Calculated properties

## hydroxylated monoclinic ZrO2(-111), with 4.5 bridging OH per nm², Zr atom (in C7H10NZr; bonded to N and 6 C, and to 2 O of the surface) of the adsorbed product of the step O-Zr(C5H5)(NMe2)2* → O-Zr(C5H5)(NMeCH2)* + HNMe2 (earlier: ZrCp(NMe2)3 binds at O-H and loses NMe2 as HNMe2), coverage 0.75 per nm²
r2SCAN ΔSCF on r2SCAN+rVV10 geometries results
remark: its lab check passed, but had no case like this; its calibration, in a metal, may not carry over; the product may have lower forms; less sure for a transition metal in a compound
core-level Zr 3d5/2 binding energy (from the vacuum level of the adsorbate-free surface, calibrated to one measured line): 184.91 eV

## gaseous PtF5I
ωB97M-V//ωB97X-D3(BJ) results
remark: the singlet is spin-contaminated, so the true gap may be twice this; strong spin-orbit coupling is left out
energy of the singlet relative to the triplet: 0.8 kJ/mol

## reaction Hf(N(CH3)2)4(NH)* + H* → Hf(N(CH3)2)3(NH)* + HN(CH3)2* on Hf/N-terminated HfN(100)
r2SCAN+rVV10//rev-vdW-DF2 results
remark: the same calculation in rev-vdW-DF2 missed its lab check; a much lower path may exist
activation barrier from the separately adsorbed reactants: 2.23 eV

## the reaction CH3CH2CHC* → CH3CHCHC* + H* on Al/Cu-terminated η2-CuAl(001) (axes b < c < a)
optB88-vdW//rev-vdW-DF2 results
remark: not checked against measurements
reaction energy (each species adsorbed separately): 0.13 eV

## polar orthorhombic (Pca21) HfO$_{2}$ with La on 12.5% of the cation sites and Mo on 6.25% of the cation sites, σ = 0, Hf$_{26}$La$_{4}$Mo$_{2}$O$_{64}$ SQS (one configuration), monodomain, direction 1 = longest axis, direction 3 = +P defined from the fluorite structure
hybrid DFT (HSE06) results
remark: not checked against measurements; uncertain, as one strain is very soft
piezoelectric constant d33: -15.8 pm/V
piezoelectric constant d31: -102.6 pm/V
piezoelectric constant d32: 1.1 pm/V
piezoelectric constant d15: -59.0 pm/V
piezoelectric constant d24: 8.2 pm/V

## A-type La$_{2}$O$_{3}$, (N$_\text{O}$–Zr$_\text{La}$) defect complex, charge +3, spin 1/2, on the O site with 4 La at a mean 2.39 Å, about C1 symmetry, nucleus: La with 7 O at 2.31 to 2.94 Å and 1 N at 2.70 Å, 2.7 Å from the atom with the most spin
hybrid DFT (HSE06) results
remark: the isotropic part lacks core polarization
isotropic ¹³⁹La hyperfine coupling a: 31.3 MHz
axial ¹³⁹La hyperfine coupling b (A∥ = a + 2b): 14.0 MHz

## wurtzite AlN in P6$_{3}$mc, point defect Be$_\text{Al}$, charge 0, C3v symmetry, atom: the defect's Be, with 3 N as neighbours
DFT (r2SCAN) results
on-site force constant (stiffest axis, with all other atoms held): 13.3 eV/Å²
on-site force constant (middle axis, with all other atoms held): 13.3 eV/Å²
on-site force constant (softest axis, with all other atoms held): 6.93 eV/Å²

## quartz-type GeO$_{2}$, (F$_\text{O}$–Y$_\text{Ge}$) defect complex, charge +1, spin 1/2, about C1 symmetry, nucleus: Ge with 4 O at 1.73 to 1.74 Å, 3.6 Å from the atom with the most spin
DD-PBE0 on HSE06 geometries results
quadrupole coupling eQVzz/h of ⁷³Ge: -10.7 MHz
net spin on the atom (in its Voronoi cell): -0.001 electrons

## Mg at the Σ13 (510)[001] symmetric tilt grain boundary in fcc Al, one solute atom per 1.22 nm²
RPBE results
remark: the same calculation in r2SCAN missed its lab check
segregation energy from a substitutional site in bulk Al (negative if bound) (most stable site): -0.53 eV

## monoclinic HfO2 in P21/c, La on Hf's site next to S on O's site, charge -1, on the O site with 3 Hf at 2.04 to 2.14 Å, atom: S with 4 Hf at 2.40 to 3.21 Å, 9 O at 2.64 to 3.08 Å and 1 La at 2.76 Å, part of the defect
PBEsol ΔSCF on r2SCAN geometries results
remark: such values missed their lab check, which had only other elements
core-level S 2p binding-energy shift (relative to S on O's site at charge 0): -0.29 eV

## amorphous In-Ga-Zn oxide (In:Ga:Zn = 4:1:1), O atom (bonded to 4 In; 2.86 Å from the defect) at an O vacancy (charge +2; the missing O was bonded to 2 In and 1 Zn; nearest metals Zn at 1.9 Å, In at 1.9 Å, In at 2.3 Å, In at 3.1 Å and In at 3.2 Å)
DFT (r2SCAN) results
remark: not checked against measurements; a learned potential made the glass; without the cell's charged background, about 0.2 eV higher per unit of positive charge; with the core hole its sign may differ
initial-state O 1s binding-energy shift (relative to its element's mean in the defect-free film): 0.55 eV
initial-state O 1s binding-energy shift (relative to the same atom without the defect): 0.15 eV

## amorphous Ga-Zn oxide (Ga:Zn = 5:1), O atom (bonded to 3 Ga; 3.61 Å from the defect) at interstitial H (charge -1; as a hydroxyl; nearest metals Ga at 2.4 Å, Ga at 2.5 Å, Ga at 2.5 Å, Ga at 2.7 Å and Ga at 2.9 Å)
DFT (r2SCAN) results
remark: not checked against measurements; a learned potential made the glass; metals trap two of the electrons; includes a lasting rearrangement of the glass; without the cell's charged background, about 0.2 eV higher per unit of positive charge; with the core hole its sign may differ
initial-state O 1s binding-energy shift (relative to its element's mean in the defect-free film): -0.57 eV
initial-state O 1s binding-energy shift (relative to the same atom without the defect): 0.04 eV

## hydroxylated (0001) surface of α-Al$_{2}$O$_{3}$ with a bridging OH density of 15.3 nm⁻², surface O atom (bonded to 2 Al, and to Zr of the adsorbate; 0.1 Å above the adsorbate-free surface's top heavy atom; one of 2 alike) beside the adsorbed product of the step O-H* + O-Zr(C5H5)(NMe2)2* → (O)2Zr(C5H5)(NMe2)* + HNMe2 (earlier: ZrCp(NMe2)3 binds at O-H and loses NMe2 as HNMe2), θ = 0.73 nm⁻²
r2SCAN ΔSCF on r2SCAN+rVV10 geometries results
remark: its lab check passed, but had no case like this; the product may have lower forms
core-level O 1s binding energy (from the vacuum level of the adsorbate-free surface, calibrated to one measured line): 533.95 eV
core-level O 1s binding-energy shift (relative to the substrate's own line): -0.29 eV
initial-state part of the O 1s shift (relative to the substrate's own line): 0.08 eV
final-state (screening) part of the O 1s shift (relative to the substrate's own line): -0.37 eV

## H-covered Ge(100)-(2×1) at 1 ML (one H per dimer atom), reaction Ge-H* + BCl3 → Ge-Cl* + BHCl2 (ligand's swap with surface hydrogen), 1.28 nm² supercell
transition-state theory on RPBE//r2SCAN+rVV10 results
remark: not checked against measurements
log10 of the rate of crossing the barrier in s⁻¹ (from the gas at 1 Torr, per free site, 100 °C): -12.0
log10 of the rate of crossing the barrier in s⁻¹ (from the gas at 1 Torr, per free site, 200 °C): -9.2
log10 of the rate of crossing the barrier in s⁻¹ (from the gas at 1 Torr, per free site, 300 °C): -7.3
log10 of the rate of crossing the barrier in s⁻¹ (from the gas at 1 Torr, per free site, 400 °C): -5.9

## reaction H2* → 2 H* on Al/Co-terminated CoAl(110) precovered with 14.3 Al per nm², supercell area of 0.91 nm²
RPBE//rev-vdW-DF2 results
remark: not checked against measurements; an adsorbed state may be short-lived
reaction energy (each species adsorbed separately): -1.00 eV

## hexagonal GaN, (Fe$_\text{Ga}$–H$_\text{i}$) defect complex, minimum-energy configuration at every charge state
hybrid DFT (HSE06) results
remark: not checked against measurements
change in formation energy at a hydrostatic volume change of -1.5% (charge 0): 144 meV
change in formation energy at a hydrostatic volume change of +1.5% (charge 0): -142 meV
change in formation energy at -2% biaxial strain in the (001) plane (charge 0): 302 meV
change in formation energy at +2% biaxial strain in the (001) plane (charge 0): -339 meV
change in formation energy at -1% strain under uniaxial stress along [100] in the most favourable orientation (charge 0): 28 meV
change in formation energy at +1% strain under uniaxial stress along [100] in the most favourable orientation (charge 0): -71 meV